First-principles data

PBEsol predicts that yttrium oxyfluoride (YOF) in No. 70 has a magnetic moment per atom of 0.00 μ_B/atom. r2SCAN gives Gd5P7 in C2/m (remark: the magnetic order is undecided) a magnetic moment per atom of 0.00 μ_B/atom. PBE0 predicts that C11H9O10 in No. 147 has a magnetic moment per atom of 0.00 μ_B/atom. r2SCAN+rVV10 gives Sr2SnF6 (strontium tin fluoride) in No. 129 a magnetic moment per atom of 0.00 μ_B/atom. r2SCAN predicts that TiCoCuSn intermetallic in No. 216 has a magnetic moment per atom of 0.00 μ_B/atom. r2SCAN gives SrCaSi2N4 in No. 82 a magnetic moment per atom of 0.00 μ_B/atom. r2SCAN predicts that potassium tetrasilicate (K2Si4O9) in No. 5 has a magnetic moment per atom of 0.00 μ_B/atom. r2SCAN+rVV10 predicts that CaAlGeH in P3m1 has a magnetic moment per atom of 0.00 μ_B/atom. r2SCAN+rVV10 gives LaYNi4 in F-43m a magnetic moment per atom of 0.00 μ_B/atom. r2SCAN gives Pb2MgUO6 (lead magnesium uranium oxide) in No. 14 a magnetic moment per atom of 0.00 μ_B/atom. r2SCANh predicts that Sr3H2(BH4)2F2 in No. 12 has a magnetic moment per atom of 0.00 μ_B/atom. r2SCAN gives Sr3ThN3 (strontium thorium nitride) in No. 221 a magnetic moment per atom of 0.12 μ_B/atom. r2SCAN+rVV10 predicts that TlPb2Br4Cl3 in No. 12 has a magnetic moment per atom of 0.00 μ_B/atom. r2SCAN+rVV10 gives dinickel boride (Ni2B) in No. 140 a magnetic moment per atom of 0.00 μ_B/atom. r2SCAN predicts that ReGa2Ge (rhenium gallium germanide) in No. 136 has a magnetic moment per atom of 0.00 μ_B/atom. r2SCAN+D4 predicts that CuXeI in No. 129 has a magnetic moment per atom of 0.00 μ_B/atom. r2SCAN predicts that CsRb2TlV2O6F2 in No. 164 has a magnetic moment per atom of 0.00 μ_B/atom. r2SCAN predicts that Pr2ThAl4 intermetallic in No. 71 (remark: 4f moments left out) has a magnetic moment per atom of 0.15 μ_B/atom. r2SCAN+rVV10 gives ε-zirconium dihydride in No. 139 a magnetic moment per atom of 0.00 μ_B/atom. r2SCAN gives pyrochlore lanthanum hafnate a magnetic moment per atom of 0.00 μ_B/atom. r2SCAN+rVV10 predicts that SrPd3O4 in Pm-3n has a magnetic moment per atom of 0.00 μ_B/atom. r2SCAN+rVV10 predicts that double perovskite Ba2ZnUO6 has a magnetic moment per atom of 0.00 μ_B/atom. r2SCAN+rVV10 predicts that PbTh3Si4O16 in No. 115 has a magnetic moment per atom of 0.00 μ_B/atom. r2SCAN+D4 gives AlOF in Pmmn a magnetic moment per atom of 0.00 μ_B/atom. r2SCAN gives CaPd6Sb (calcium palladium antimonide) in No. 225 a magnetic moment per atom of 0.00 μ_B/atom. r2SCAN predicts that alpha-potassium tetrabromozincate has a magnetic moment per atom of 0.00 μ_B/atom. r2SCAN+rVV10 gives NaTlMg2Cl6 (sodium thallium magnesium chloride) in No. 162 a magnetic moment per atom of 0.00 μ_B/atom. r2SCAN predicts that V3W2Si3 (vanadium tungsten silicide) in No. 143 has a magnetic moment per atom of 0.00 μ_B/atom. r2SCAN gives PrYPd2 intermetallic in No. 59 (remark: 4f moments left out) a magnetic moment per atom of 0.00 μ_B/atom. r2SCAN gives Tl2Zn3S4 (thallium zinc sulfide) in No. 72 a magnetic moment per atom of 0.00 μ_B/atom. r2SCAN predicts that Cs6LaSc(AsO4)4 in No. 13 has a magnetic moment per atom of 0.00 μ_B/atom. rev-vdW-DF2 predicts that Cu2HfCl6 (copper hafnium chloride) in No. 147 has a magnetic moment per atom of 0.00 μ_B/atom.